Formula	Symmetry	Case	Method	Remark	Result
VGe$_{2}$	P6$_{2}$22	+2% (0001) biaxial strain	MS2	doubtful: the average over energy may be far from the value at the Fermi level itself, and can even change the other way	average DOS within approximately ±0.2 eV of the Fermi level 0.582 states/eV per atom
NaCu$_{3}$S$_{2}$	R$\bar{3}$m	-	PET-OMat-S (machine-learned potential)	-	C$_{11}$ 54.10 GPa; C$_{12}$ 99.45 GPa; C$_{13}$ 48.25 GPa; C$_{33}$ 61.08 GPa; C$_{44}$ 0.95 GPa